ordered Mg0.8Zn0.1Cd0.1O (R-3m)
functional: PBE
remark: doubtful: the cell and its end members may not have kept one structure
mixing energy relative to Mg4ZnO5 and Mg4CdO5 in the R-3m structure: 1.532 meV/atom